DFT results

We ran r2SCAN+rVV10 on Ag(001) on ZrO2(110) (polar orthorhombic hafnia structure) (remark: this method failed a lab check: a work of adhesion's change between two substrates) and found that its work of separation is 0.99 J/m², its adhesion work (no more than twice the surface energy of the metal) is 0.99 J/m² and its angle of contact is 104 °. Experimentally, Ag on ZrO2 has a work of adhesion of 0.43 J/m² (liquid metal).
When Sr2PdO3(001) deposited on cubic HfO2(111) is calculated with r2SCAN+rVV10, the work of separation is 1.05 J/m², the minimum interfacial distance is 1.97 angstrom and the interface dipole Δ is -2.05 eV.
When a film of GaSb(110) on cubic CdSe(110) is calculated with r2SCAN+rVV10 with dielectric-dependent hybrid r2SCAN band edges, the VBO (GaSb − CdSe) is 1.63 eV.
When TmAu(111) deposited on Zr(0001) is calculated with r2SCAN+rVV10, the work of separation is 2.78 J/m², the minimum interfacial distance is 2.77 angstrom and the work function difference (TmAu minus Zr) is -0.65 eV.
When VPt2 on 3C-SiC(110) is calculated with r2SCAN with HSE06 band edges (remark: this method failed its lab check), the Schottky barrier height for electrons is 0.66 eV and the Schottky barrier height for holes is 1.56 eV.
When Y on ZnS(110) is calculated with DFT (r2SCAN), the γ_int is -4.98 J/m².
We ran r2SCAN+rVV10 on ScAlN2(010) [wurtzite (10-10)] deposited on K2PdCl4(111) and found that its work of separation is 1.42 J/m², its minimum interfacial distance is 2.02 angstrom and its interface dipole Δ is -0.95 eV.
We ran DFT (r2SCAN) on Pt3Zn deposited on GaN(0001) and found that its γ_int is 0.70 J/m².
When Ti3Sb on 4H-SiC(0001) is calculated with r2SCAN with HSE06 band edges (remark: this method failed its lab check), the Schottky barrier height for electrons is 0.96 eV and the Schottky barrier height for holes is 2.18 eV.
We ran r2SCAN+rVV10 with HSE06 band edges on the Mo(110)/1L-TiS3 junction (remark: the sheet didn't stay whole; this method failed a lab check: a barrier's change between two contacts, against spectra) and found that its Schottky barrier height for electrons is -0.074 eV and its Schottky barrier height for holes is 1.189 eV.
We ran r2SCAN+rVV10 with HSE06 band edges on a film of Tl(0001) on YPO4(100) and found that its Schottky barrier height for electrons is 3.04 eV.
We ran r2SCAN+rVV10 on HfRu(110) deposited on Bi2In4S9(001) (remark: this method failed a lab check: work of separation) and found that its work of separation is 2.58 J/m².
We ran r2SCAN+rVV10 with HSE06 band edges on I4/mcm Ba3SiO5(112) on F-43m AlSb(110) and found that its VBO (Ba3SiO5 − AlSb) is -0.53 eV and its CBO (Ba3SiO5 − AlSb) is 2.85 eV.
We ran r2SCAN with HSE06 band edges on ScZn on β-Ga2O3(001) (remark: this method failed its lab check) and found that its Schottky barrier height for electrons is -0.10 eV and its Schottky barrier height for holes is 4.29 eV.
We ran r2SCAN+rVV10 on a film of AgInTe2(110) on ZnSnSb2(110) (remark: not checked against measurements) and found that its VBO (AgInTe2 − ZnSnSb2) is -0.45 eV and its CBO (AgInTe2 − ZnSnSb2) is -0.12 eV.
When Fd-3m Lu2Sn2O7(110) on Cc Cu2GeS3(010) is calculated with r2SCAN+rVV10 with HSE06 band edges, the VBO (Lu2Sn2O7 − Cu2GeS3) is -2.06 eV and the CBO (Lu2Sn2O7 − Cu2GeS3) is 1.16 eV.
We ran hybrid DFT (HSE06) on arsenic substituted for germanium or silicon at the interface of Si0.75Ge0.25 grown on Si(110) (1.19·10¹⁴ at./cm²) (remark: the alloy is an ordered stand-in) and found that its energy on the substitutional site in the interior of Si relative to the main interface site is 0.03 eV, its energy difference ΔE for Ge-site substitution in the first Si0.75Ge0.25 atomic layer, measured from the main interface site is 0.00 eV, its energy for Ge-site substitution in the second Si0.75Ge0.25 atomic layer with respect to the main interfacial site is 0.00 eV and its energy at the Ge site in bulk Si0.75Ge0.25 relative to the main interface site is -0.02 eV.
We ran DFT (r2SCAN) on WSi2 deposited on Si(001), with Se segregated at the interface and found that its γ_int is 1.60 J/m².
When a film of Ba2ZnN2(110) on Ba2ZnSb2(110) is calculated with r2SCAN+rVV10 with HSE06 band edges, the VBO (Ba2ZnN2 − Ba2ZnSb2) is -1.13 eV and the CBO (Ba2ZnN2 − Ba2ZnSb2) is -0.56 eV.
We ran hybrid DFT (HSE06) on P-4m2 CdZnTe2(100) [zincblende (110)] on P-4m2 InGaSb2(112) [zincblende (110)], fit 3 (remark: not checked against measurements) and found that its VBO (CdZnTe2 − InGaSb2) is -0.78 eV and its CBO (CdZnTe2 − InGaSb2) is 0.64 eV.
We ran r2SCAN+rVV10 with HSE06 band edges on the Pd(110)/1L-ZrNCl junction (remark: this method failed a lab check: a barrier's change between two contacts, against spectra) and found that its Schottky barrier height for electrons is 0.154 eV and its Schottky barrier height for holes is 2.727 eV.
When a film of Sb2S3(100) on ZnGeAs2(110) is calculated with r2SCAN+rVV10 with HSE06 band edges, the VBO (Sb2S3 − ZnGeAs2) is -1.10 eV and the CBO (Sb2S3 − ZnGeAs2) is -0.33 eV.
We ran r2SCAN+rVV10 with dielectric-dependent hybrid r2SCAN band edges on a film of BeTe(110) on AlGaAs2(112) [zincblende (110)], coincidence cell 2 (remark: not checked against measurements) and found that its VBO (BeTe − AlGaAs2) is -0.11 eV and its CBO (BeTe − AlGaAs2) is 0.76 eV.
When CrB on AlN(10-10) is calculated with r2SCAN with HSE06 band edges (remark: this method failed its lab check), the Schottky barrier height for electrons is 2.55 eV and the Schottky barrier height for holes is 3.05 eV.
We ran r2SCAN+rVV10 on Ag2GeO3(001) deposited on AlP(110) and found that its work of separation is 2.06 J/m², its minimum interfacial distance is 1.76 angstrom and its interface dipole Δ is -0.46 eV.
We ran r2SCAN+rVV10 on bilayer MnGeTe3 (remark: this method failed a lab check: work of separation) and found that its work of separation is 0.329 J/m².
When Si→S substitution at the TiSi(111)/Si(001) junction interface (1.12·10¹⁴ at./cm²) is calculated with hybrid DFT (HSE06) (remark: a lone dopant may differ; an idealized interface; the same calculation in r2SCAN failed its lab check), the energy on the substitutional site in the interior of Si relative to the main interface site is 1.89 eV, the relative energy (Si site in the 3rd Si atomic layer vs. main interface site) is 1.06 eV, the energy for Si-site substitution in the second TiSi atomic layer with respect to the main interfacial site is 0.00 eV and the energy at the Si site in bulk TiSi relative to the main interface site is 1.17 eV.
When CaMg2 deposited on β-Ga2O3(001) is calculated with DFT (r2SCAN), the γ_int is -3.67 J/m².
We ran r2SCAN+rVV10 with HSE06 band edges on a film of TiN(001) on bixbyite-structured In2O3(110) and found that its Schottky barrier height for electrons is -0.52 eV.
When Ti3B4(001) deposited on Nb2AlC(0001) is calculated with r2SCAN+rVV10, the work of separation is 3.61 J/m², the minimum interfacial distance is 2.68 angstrom and the work function difference (Ti3B4 minus Nb2AlC) is -0.97 eV.
When SiO2/Si(111) graded interface with Al substituted for Si (1.95·10¹⁴ at./cm²) is calculated with hybrid DFT (HSE06) (remark: a nearly equal site gives another shift; a lone dopant may differ; an idealized interface; this method failed its lab check), the segregation energy from bulk Si is -1.01 eV and the ΔV_dopant (electron energy, SiO2 − Si) is 0.44 eV.
When NdTe(100) deposited on MnPt(001) is calculated with r2SCAN+rVV10, the work of separation is 2.49 J/m², the minimum interfacial distance is 2.66 angstrom and the work function difference (NdTe minus MnPt) is -2.03 eV.